Ta2AsTe2(0001) (R-3m, #166) by DFT (PBEsol) → workfunction 4.42 eV
CrSnF7 (chromium tin fluoride) (P2_1/c, #14) by r2SCAN+U+rVV10 → E_f -2.80 eV/atom